DFT results

Q: What does SevenNet-0 (machine-learned potential) give for AgPdZn2 [P2/m]?
A: The excess enthalpy over a mechanical mixture of R-3m AgZn and R-3m PdZn is -20.76 meV/atom.